Calculated properties

- monoclinic ScGa2Cl5 (#15): r2SCAN+rVV10 minimum Sc–Cl interatomic distance 2.45 Å, minimum Ga–Cl interatomic distance 2.69 Å
- tetragonal Zr10CrSb4As (#97): r2SCAN B0 117 GPa